First-principles data

With r2SCAN, we obtain for colemanite (CaB₃O₄(OH)₃·H₂O) a calcium electric field gradient (V_zz) of 3.04 ×10²¹ V/m², a η_Q(Ca) of 0.27, an absolute value of eQV_zz/h at the calcium nucleus of 3.00 MHz and a highest NQR transition frequency for Ca of 0.638 MHz.

Calculations on Ni9RhPt2 (P4/mmm) with r2SCAN yield a free-carrier plasma frequency of 5.87 eV, an RMS Fermi velocity of 3.60 ×10⁵ m/s, a product of electrical resistivity ρ and carrier mean free path λ of 7.03 ×10⁻¹⁶ Ω m², a lowest free-carrier plasma energy of 5.73 eV, a largest principal plasma frequency of 5.94 eV and a product of resistivity and electron mean free path along the most favourable axis of 6.57 ×10⁻¹⁶ Ω m².

Calculations on the 121Sb nuclear gamma resonance (NGR) spectrum of Ca₂Pd₄BiSb₃ (P4̄m2) with r2SCAN yield an average isomer shift relative to InSb of 0.91 mm/s.

With r2SCAN+U, we obtain for RbWO(P2O7) (P21/c) a rubidium 4p occupation number per atom of 6.0, an occupied Rb 4p band center relative to the valence band maximum of -9.67 eV, a tungsten 5d occupation number per atom of 3.3, an occupied W 5d band center relative to the valence band maximum of -4.92 eV, a phosphorus 3p occupation number per atom of 1.1 and an occupied P 3p band center relative to the valence band maximum of -7.02 eV.